thermal ALD of TiSi on Si-terminated TiSi(210) (axes b < c < a) from Ti(N(CH3)2)3Cp, then SiH3CH3, doses: 10 Pa for 2 s then 100 Pa for 10 s, with 5 s purges by a mean-field microkinetic model on RPBE//rev-vdW-DF2 (worse than guessing on published processes) (remark: this model missed its lab check; the model has no sink for the precursor's carbon, so any that stays limits growth; no growth of TiSi; that may be false, as this functional puts deposition too far uphill) => net Si growth per cycle (400 °C) 0.00 atoms/nm², net Ti growth per cycle (400 °C) 0.00 atoms/nm²